Computed values

With r2SCAN+D4, we obtain for BiCl (space group C2/m) a direction-averaged hole mass m$_h$ (harmonic mean) of 0.333 m₀.
Calculations on GaAlP2 (space group Pmc21) with PBE+SOC yield a direction-averaged hole mass m$_h$ (harmonic mean) of 0.386 m₀.
Calculations on ordered In$_{0.5}$Ga$_{0.5}$N (space group R$\bar{3}$m) with TPSS (remark: doubtful) yield a direction-averaged hole mass m$_h$ (harmonic mean) of 0.609 m₀.
Calculations on Pb$_2$ZrSnO$_6$ (space group R3m) with r²SCAN yield a direction-averaged hole mass m$_h$ (harmonic mean) of 0.896 m₀ and an energy difference ΔE with respect to the P4mm phase of -16.52 meV per atom.
Calculations on Al$_3$PAs$_2$ (space group P3m1) with mBJ yield a direction-averaged hole mass m$_h$ (harmonic mean) of 0.347 m₀.
With r²SCAN, we obtain for CdSnSiGeO$_7$ (space group P1) (uniaxial strain ε = -1.2% along [010]) (remark: doubtful) a direction-averaged hole mass m$_h$ (harmonic mean) of 2.170 m₀.
With r2SCAN+rVV10, we obtain for Ba$_3$HfTi$_2$O$_9$ (space group P4mm) (uniaxial strain ε = -2% along [001]) a direction-averaged hole mass m$_h$ (harmonic mean) of 1.273 m₀, a strain energy E$_s$ of 5.134 meV per atom and an applied uniaxial stress (σ > 0 for tension) of -6.397 GPa.
With GGA-PBEsol, we obtain for ordered AlSb$_{0.75}$As$_{0.25}$ (space group P$\bar{4}$3m) a direction-averaged hole mass m$_h$ (harmonic mean) of 0.175 m₀, a G$_H$ of 31.21 GPa, a modulus of elasticity (Hill average) of 79.24 GPa, a C$_{11}$ of 86.30 GPa and a C$_{12}$ of 42.86 GPa.
Calculations on LiYSeTe (space group P3m1) with LAK yield a direction-averaged hole mass m$_h$ (harmonic mean) of 0.418 m₀.
With GLLB-SC, we obtain for ordered Ge$_{0.5}$Si$_{0.5}$O$_2$ (space group C2) (uniaxial strain ε = +3% along [001]) (remark: doubtful) a direction-averaged hole mass m$_h$ (harmonic mean) of 3.665 m₀.
Calculations on Pb$_2$Hg$_3$S$_5$ (space group I$\bar{4}$m2) with DFT-LDA (remark: doubtful) yield a direction-averaged hole mass m$_h$ (harmonic mean) of 0.417 m₀.
Calculations on Sc2InN3 (space group Immm) with r²SCAN (remark: doubtful) yield a direction-averaged hole mass m$_h$ (harmonic mean) of 0.592 m₀.
With vdW-DF-cx, we obtain for CuAlAsCl (space group R3m) (biaxial ε$_∥$ = +1.2%, (0001) plane) a direction-averaged hole mass m$_h$ (harmonic mean) of 0.383 m₀, a strain energy E$_s$ of 2.262 meV per atom and a mean in-plane stress (negative in compression) of 1.337 GPa.
With GGA-PBE, we obtain for Hf3Zr3N4O6 (space group Cm) (+2% uniaxial strain along [010]) (remark: doubtful) a direction-averaged hole mass m$_h$ (harmonic mean) of 1.663 m₀.
Calculations on W$_3$MoS$_6$Se$_2$ (space group Imm2) (biaxial ε$_∥$ = +2%, (010) plane) with GFN1-xTB (tight binding) yield a direction-averaged hole mass m$_h$ (harmonic mean) of 0.815 m₀, a strain energy E$_s$ of 9.086 meV per atom and a mean in-plane stress (negative in compression) of 4.021 GPa.
With GGA-PBEsol, we obtain for ordered Mg$_{0.875}$Zn$_{0.125}$O (space group P2/m) (under +2.4% shear between [100] and [010]) (remark: doubtful) a direction-averaged hole mass m$_h$ (harmonic mean) of 2.295 m₀.
Calculations on NaHgAsS$_3$ (space group Cc) with GGA-PBE (remark: doubtful) yield a direction-averaged hole mass m$_h$ (harmonic mean) of 1.794 m₀.
With r²SCAN, we obtain for Sr$_3$HfZr$_2$O$_9$ (space group P4/mmm) (remark: doubtful) a direction-averaged hole mass m$_h$ (harmonic mean) of 1.267 m₀.
Calculations on Sr$_3$HfTi$_2$O$_9$ (space group P4/mmm) (under 7.5 GPa pressure) with vdW-DF (remark: doubtful) yield a direction-averaged hole mass m$_h$ (harmonic mean) of 1.259 m₀.
Calculations on Ca$_3$VO$_4$ (space group Pm$\bar{3}$m) with GGA-PBE yield a direction-averaged hole mass m$_h$ (harmonic mean) of 3.406 m₀ and a highest spin magnetic moment among all atomic sites of 2.931 Bohr magnetons.
Calculations on Cs$_4$PdNiAs$_4$ (space group C2/m) with GGA-PBEsol (remark: doubtful) yield a direction-averaged hole mass m$_h$ (harmonic mean) of 1.510 m₀.
With r²SCAN, we obtain for PbZrO$_3$ (space group Amm2) (biaxial ε$_∥$ = +0.8%, (001) plane) a direction-averaged hole mass m$_h$ (harmonic mean) of 0.623 m₀, a strain energy E$_s$ of 1.453 meV per atom and a mean in-plane stress (negative in compression) of 2.149 GPa.
With GGA-PBE, we obtain for ordered Mg$_{0.5}$Zn$_{0.5}$O (space group Pm) (biaxial ε$_∥$ = +2%, (010) plane) a direction-averaged hole mass m$_h$ (harmonic mean) of 0.870 m₀, a strain energy E$_s$ of 5.327 meV per atom and a mean in-plane stress (negative in compression) of 3.689 GPa.
With GLLB-SC, we obtain for Ga$_4$Al$_4$P$_7$As (space group P3m1) (uniaxial strain ε = +1% along [0001]) a direction-averaged hole mass m$_h$ (harmonic mean) of 0.307 m₀.
With GGA-PBE, we obtain for Sr$_2$ZrPbO$_6$ (space group Fm$\bar{3}$m) a direction-averaged hole mass m$_h$ (harmonic mean) of 1.086 m₀.
Calculations on CsKMgSe$_2$ (space group P$\bar{4}$m2) with GLLB-SC (remark: doubtful) yield a direction-averaged hole mass m$_h$ (harmonic mean) of 1.657 m₀.
With GGA-PBEsol, we obtain for CdSiCS (space group P3m1) (uniaxial strain ε = -1.5% along [0001]) a direction-averaged hole mass m$_h$ (harmonic mean) of 0.486 m₀, a strain energy E$_s$ of 3.432 meV per atom and an applied uniaxial stress (σ > 0 for tension) of -4.625 GPa.
Calculations on TiSi$_4$C$_5$ (space group Imm2) with GFN1-xTB (tight binding) (remark: doubtful) yield a direction-averaged hole mass m$_h$ (harmonic mean) of 1.407 m₀.
With GGA-PBEsol, we obtain for YSc$_2$InN$_4$ (space group P2/m) (uniaxial strain ε = +1% along [001]) a direction-averaged hole mass m$_h$ (harmonic mean) of 0.398 m₀, a strain energy E$_s$ of 1.228 meV per atom and an applied uniaxial stress (σ > 0 for tension) of 3.128 GPa.
With PW91, we obtain for GaAlBP$_3$ (space group C222$_1$) (under +4.5% shear between [010] and [001]) a direction-averaged hole mass m$_h$ (harmonic mean) of 0.359 m₀.
With rev-vdW-DF2, we obtain for MnBiS3 (space group C2/m) (remark: doubtful) a direction-averaged hole mass m$_h$ (harmonic mean) of 0.901 m₀.
Calculations on W2Mo2Se5Te3 (space group P3m1) with PBE+D3(BJ) (remark: doubtful: the gap is so narrow that the bands may be inverted) yield a direction-averaged hole mass m$_h$ (harmonic mean) of 1.178 m₀.